| formula | space group | system | method | remark | result |
|---|---|---|---|---|---|
| dissociation of adsorbed NH into adsorbed H and N on Pt(111) | - | - | harmonic transition-state theory on RPBE//rev-vdW-DF2 | - | log10 of the forward rate constant in s⁻¹ (200 °C) 1.0; log10 of the forward rate constant in s⁻¹ (300 °C) 3.2; log10 of the forward rate constant in s⁻¹ (400 °C) 4.7; log10 of the backward rate constant in s⁻¹ (300 °C, per site at unit coverages) 4.8 |
| monoclinic ZrO₂ | P2₁/c | Cd_Zr, charge -1, spin 1/2, about C1 symmetry, nucleus: O with 2 Zr at 1.99 to 2.06 Å and 1 Cd at 2.16 Å, 2.77 Å from the atom with the most spin | DD-PBE0 on HSE06 geometries | this charge is never the stable one | isotropic ¹⁷O hyperfine coupling a -10.5 MHz; axial ¹⁷O hyperfine coupling b (A∥ = a + 2b) -6.56 MHz; quadrupole coupling eQVzz/h of ¹⁷O -1.48 MHz; net spin on the atom (in its Voronoi cell) 0.037 electrons |
| InAl₃As₄ | P4̄3m | Si_In, ordered alloy | r2SCAN with HSE06 band edges | a charge may not be stable; this method missed its lab check | transition level above valence band (+1/-1) 2.05 eV; transition level below conduction band (+1/-1) 0.10 eV |
| clean W(110) | - | surface W atom (bonded to 10 W, and to I of the adsorbate; level with the adsorbate-free surface's top heavy atom; one of 6 alike) beside reacted TiI4 (split into I3Ti (on W) and I (on W)), surface coverage 0.88 nm⁻² | r2SCAN ΔSCF on r2SCAN+rVV10 geometries | its lab check passed, but had no case like this; other products may be lower | core-level W 4f7/2 binding energy (from the Fermi level, calibrated to one measured line) 31.17 eV; core-level W 4f7/2 binding-energy shift (relative to the substrate's own line) -0.22 eV; initial-state part of the W 4f7/2 shift (relative to the substrate's own line) -0.06 eV; final-state (screening) part of the W 4f7/2 shift (relative to the substrate's own line) -0.16 eV |
| amorphous indium gallium zinc oxide with an atomic ratio of In:Ga:Zn = 2:1:2 | - | metal with a share of the trapped electrons at interstitial H (charge -1; with two electrons trapped on metals) | LAK on r2SCAN geometries | such values missed their lab check; a learned potential made the glass; some sites may ionize in a larger cell; most sites include a lasting rearrangement of the glass; most sites are probably less stable than at charge +1 | size of the quadrupole coupling C_Q of ⁷¹Ga (mean over 4 sites where that is Ga) 16.0 MHz; size of the quadrupole coupling C_Q of ⁷¹Ga (lowest of 4 sites where that is Ga) 8.6 MHz; size of the quadrupole coupling C_Q of ⁷¹Ga (highest of 4 sites where that is Ga) 22.1 MHz; scatter (1σ) of the size of the quadrupole coupling C_Q of ⁷¹Ga (over 4 sites where that is Ga) 6.6 MHz |
| Si(111) surface capped with one H per outermost atom and then modified by adding HF at an areal density of 5.2 nm⁻² | - | recoil ejection of H from the surface, H atom 1.44 Å below the topmost atom, with 1 H-Si bond to the surface, recoil along the outward surface normal, 1.15 nm² cell, 0 K | r2SCAN molecular dynamics | this method missed its lab check on differences between elements' cohesive energies; from the kinematics of one elastic head-on hit from behind, so not a sputtering threshold | minimum He ion energy to give the threshold recoil 6.32 eV; minimum Ne ion energy to give the threshold recoil 22.4 eV; minimum Ar ion energy to give the threshold recoil 42.3 eV; minimum Kr ion energy to give the threshold recoil 86.4 eV; minimum Xe ion energy to give the threshold recoil 134 eV; minimum electron energy to give the threshold recoil 1.86 keV |
| zinc-blende GaSb | F4̄3m | Si_Sb-V_Sb complex, charge +2, Cs symmetry, local vibrational mode: the highest of 3, mainly a stretch of Ga-Si | HSE06 at r2SCAN's lattice | - | harmonic wavenumber (64-site cell, one k-point) 387 cm-1 |
| InP | F4̄3m | Ge substituting for In at the P core of a 30° Shockley partial, Burgers vector 1/6⟨112⟩, line along ⟨110⟩, glide plane (111), core structure: glide set, with its core atoms paired along the line, one defect per 16.7 Å of line | HSE06 on r2SCAN geometries | the same calculation in r2SCAN missed its lab check in Si; includes the potential of a charged line, which depends on the cell | binding energy to the dislocation (positive if they attract, Fermi level 0.55 eV above the valence band) 0.17 eV; binding energy to the dislocation (positive if they attract, Fermi level 1.29 eV above the valence band) 0.58 eV |
| Si-rich a-SiN:H with 13 at.% H (Si₅₂N₅₆H₁₆ model) | - | reaction Si-N + HBr → Si-Br + H-N of one molecule with one Si-N bond, at one 1.82 Å bond picked as typical, with the attacked Si bonded to 3 N and 1 Si, and the leaving N to 3 Si at angles of 104° and 113° to the bond | r2SCAN+rVV10 | this method missed its lab check on reaction energies; the glass is a bond-switching model; the molecule falls apart with no barrier; the attacked bond doesn't fully break | reaction energy (from the free gas and the empty glass, negative if favourable) 0.05 eV |
| Si₀.₅Ge₀.₅(100)-(2×1) slab with every dimer atom bonded to a single F | - | etch step F(g) → F (on its neighbour Si), with none of the surface's bonds parted (the first reaction of F• near the Ge-Si back bond of (*Ge)(*Si)GeF2; once the site has reacted with 1 F2), near the site: one Si atom starts bonded to Si at 2.34, Si at 2.36, Si at 2.38, Ge at 2.40 Å, 1.22 nm² cell | r2SCAN+rVV10 | its electronic state is in doubt; one random arrangement of the alloy | zero-point correction to the reaction energy (from the separated reactants to the product) 0.03 eV |
| wurtzite GaN | P63mc | Ca on Ga's site next to a vacancy of Ga, net spin 2 μB at charge +2 and 1 μB at charge +1 | DD-r2SCAN | the same atoms are lower as another defect; the carrier changes its orbital on the way; such barriers missed their lab check, and real ones can be far lower | Marcus capture barrier (electron capture at charge +2) 1.86 eV; classical capture barrier from the configuration-coordinate curves (hole capture at charge +1) 0.00 eV; Marcus capture barrier (hole capture at charge +1) 0.00 eV |
| TiSi | Pnma | isolated 1.45 nm thick (010) slab, 8-monolayer film, J ∥ [100], 300 K | PBEsol on rescaled r2SCAN geometries | not checked against measurements | ballistic conductance per width (Fermi level shifted by -0.2 eV) 5.80 G₀/nm; ballistic conductance per width (Fermi level shifted by -0.1 eV) 4.22 G₀/nm; ballistic conductance per width (Fermi level shifted by +0.1 eV) 4.13 G₀/nm; ballistic conductance per width (Fermi level shifted by +0.2 eV) 5.04 G₀/nm |
| 2H-WS₂ | P6₃/mmc | Ta_W-V_S complex, 2H polytype, at the measured lattice, charge -1, atom: S with 2 W at 2.38 Å and 1 Ta at 2.41 Å, 2.4 Å from the defect | r²SCAN | - | Bader charge of S (ground state) -0.76 e; change in the Bader charge of S (from the perfect crystal) -0.08 e |
| amorphous In-Ga oxide (In:Ga = 1:2) | - | O atom (bonded to 1 In and 3 Ga; to 3 Ga without the defect; 3.34 Å from the defect) at interstitial H (charge -1; as a hydroxyl; nearest metals Ga at 2.4 Å, Ga at 2.6 Å, In at 2.6 Å, Ga at 2.7 Å and In at 3.0 Å) | r²SCAN | not checked against measurements; a learned potential made the glass; metals trap two of the electrons, and in HSE06 such forms are almost never as stable as charge +1; without the cell's charged background, about 0.2 eV higher per unit of positive charge; with the core hole its sign may differ | initial-state O 1s binding-energy shift (relative to its element's mean in the defect-free film) 0.91 eV; initial-state O 1s binding-energy shift (relative to the same atom without the defect) 0.16 eV |
| MgF₂(110) surface | - | ligand transfer F* + SnCl4 → Cl* + SnFCl3, which hands Cl to a top Mg atom (originally bonded to 5 F), simulation cell with a 1.58 nm² cross-section parallel to the surface | r2SCAN+rVV10 | the product has a lower form | length of the new Cl-Mg bond in the product 2.44 Å |
| La/Nb co-substituted Pca2₁ HfO₂ (La on 6.25% of cation sites, Nb on 6.25% of cation sites) | - | (001) layer under equibiaxial strain of -2%, one Hf₂₈La₂Nb₂O₆₄ special quasi-random cell, domain-wall-free switching with interchange of spacer and polar sublayers | DFT-LDA | the same calculation in r2SCAN+rVV10 missed its lab check; real films switch at far lower fields | intrinsic coercive field from the path's steepest slope (forward) 13.2 MV/cm; intrinsic coercive field from the path's steepest slope (backward) 14.4 MV/cm |
| gas-phase abstraction Ni(tmeda)Cl₂ + NH₂ → Ni(CH₃N(CH₃)CH₂CHN(CH₃)CH₃)Cl₂ + NH₃ | - | tmeda: tetramethylethylenediamine | ωB97M-V//ωB97X-D3(BJ) | spin-contaminated | Eckart tunneling factor at the highest transition state (100 °C) 2.2; Eckart tunneling factor at the highest transition state (200 °C) 1.6; Eckart tunneling factor at the highest transition state (300 °C) 1.4; Eckart tunneling factor at the highest transition state (400 °C) 1.3 |
| hydroxylated monoclinic HfO₂(1̄11), with 2.3 terminal OH and 2.3 bridging OH per nm² | - | reaction O-GaMe2* + H2O → O-GaMe(OH)* + CH4 (co-reactant's ligand exchange; following O-H* + GaMe3 → O-GaMe2* + CH4; the grafted Ga is bonded to one O and one OH of the surface), calculated in a cell of 1.31 square nanometers | RPBE//r2SCAN+rVV10 | not checked against measurements | adsorption energy before reaction (negative if bound) -0.73 eV; reaction energy (from the separated reactants to the separated products) -1.56 eV; reaction energy (from the separated reactants to the adsorbed products, before desorption) -1.34 eV; desorption energy of the gaseous product -0.22 eV |
| the reaction Rh(EtCp)(chd)* → Rh(EtCp)* + chd* on Rh(111) precovered with 10.2 H per nm² | - | 1.57 nm² cell, chd: 1,3-cyclohexadiene | optB88-vdW//rev-vdW-DF2 | the same calculation in rev-vdW-DF2 missed its lab check on clean surfaces' barriers; DFT didn't follow the whole path | activation barrier from the adsorbed reactant 2.27 eV; energy of the transition state relative to the gas-phase reactant 0.90 eV |
| bare (010) surface of NiSi (space group Pnma, b < a and b < c) | - | Cl atom (bonded to Si of the surface) of reacted WCl5 (split into Cl4W (on Ni and Si) and Cl (on Si)), surface coverage 0.89 nm⁻² | r2SCAN+rVV10 | the thin slab distorts; the surface is metastable, as it has a lower form; other products may be lower | bond length Cl-Si (to the surface) 2.08 Å; height above the adsorbate-free surface's top heavy atom 2.0 Å |
| fluorinated anatase TiO2(101), with 5.2 terminal F and 5.2 bridging F per nm² | - | recoil ejection of O from the surface, PKA: O with 3 O–Ti bonds to the surface, depth from topmost atom: 1.99 Å, direction: outward normal, cell: 1.16 nm², temperature: 0 K | HSE06 on r2SCAN geometries | not checked against measurements | frozen-atom removal energy (to take neutral O far away with every atom frozen) 8.23 eV |
| the aqueous cleavage of the Si-O bond of Si(OH)3-OH by water | - | 4 further explicit waters, in pure water, associative path | r2SCAN-D4/SMD//B3LYP-D4 | this method missed its lab check | Gibbs energy barrier at 25 °C (largest rise from the reactants or any minimum reached first) 72.8 kJ/mol; log10 of the Eyring rate per bond in s⁻¹ (25 °C, in pure water) 0.0 |
| Ru | P63/mmc | randomly placed V atoms on Ru sites, 12.0 per 100 lattice sites, atoms at rest, averaged over directions | LDA + Kubo-Greenwood on PBEsol geometries | - | residual resistivity 27.6 μΩ cm; residual resistivity per defect concentration 2.3 μΩ cm per % of sites |
| (112̄0) face of 4H-SiC, initially bare, after uptake of 29.8 O per square nanometre | - | reaction 1/2 O2(g) → O(surface), simulation cell with a 1.07 nm² cross-section parallel to the surface | r2SCAN+rVV10 | this method missed its lab check on metals; a rebuilt layer, which a real surface needn't reach | mean reaction energy (from zero up to this coverage) -3.50 eV; mean reaction energy (from 22.4 per nm² up to this coverage) -3.09 eV |